We ran WC on Ni₃Sn (I4/mmm) (-3% biaxial strain in the (110) plane) (remark: without LO-TO splitting) and found that its highest zone-center phonon is 265 cm-1.